DFT results

We ran rev-vdW-DF2 on the (001) surface of orthorhombic Sr2PdO3 (Immm, #71) (12.7 Å film) and found that its EA is 2.83 eV.

When the neutral Mo vacancy (V_{Mo}) (site 2 of 2) in trigonal ordered W0.25Mo0.75N (P-3m1, #164) (32-atom cell) is calculated with GGA-PBE, the mean radial displacement of the defect's first coordination shell (positive outward) is 0.004 Å and the maximum host-atom displacement is 0.098 Å.

When trigonal TaMoN2 (P-3m1, #164) is calculated with GGA-PBE (remark: without LO-TO splitting), the highest phonon wavenumber at q = 0 (without LO–TO splitting) is 569 cm-1.

When orthorhombic Y3AgAu2Mg3 (Amm2, #38) is calculated with r2SCAN+rVV10, the near-Fermi-level density of states (DOS, window half-width ≈ 0.4 eV) is 0.778 states/eV per atom.

We ran GGA-PBEsol on monoclinic ordered PbGeSeS0.5Te1.5 (Cm, #8) and found that its near-Fermi-level density of states (DOS, window half-width ≈ 0.4 eV) is 0.479 states/eV per atom.

When monoclinic La2ScAlO6 (Cm, #8) is calculated with SevenNet-l3i5 (machine-learned potential), the vt (polycrystal) is 3.095 km/s and the elastic Debye temperature θD is 413.9 K.

We ran GGA-PBE on the (11-20) surface of trigonal Mg2PCl (P3m1, #156) (7.9 Å film) and found that its IP is 4.99 eV.

We ran GGA-PBEsol on a neutral Sc interstitial in CdScInO4 (R3m) (28-atom cell, from the pure elements) (remark: doubtful: it includes the strain energy of another functional's geometry) and found that its formation enthalpy is -2.26 eV.

We ran r2SCAN meta-GGA on Ta5NbN3 (Cm) and found that its enthalpy of formation is -1.04 eV per atom.

When the (010) surface of orthorhombic GeSe2 (Fdd2, #43) (15.5 Å film) is calculated with DFT-LDA, the surface energy per unit area is 0.36 J m-2.

We ran r2SCAN+rVV10 on a nanosheet of MoO3-II (P2_1/m, #11) (2 layers) and found that its EA is 6.86 eV. Measurements on MoO3 (Pnma) find an electron affinity of 6.4 eV.

When the neutral Nb vacancy (V_{Nb}) in rhombohedral ordered LiTa0.5Nb0.5O3 (R3, #146) (40-atom cell, from the pure elements) is calculated with SevenNet-l3i5 (machine-learned potential), the formation enthalpy is 16.36 eV.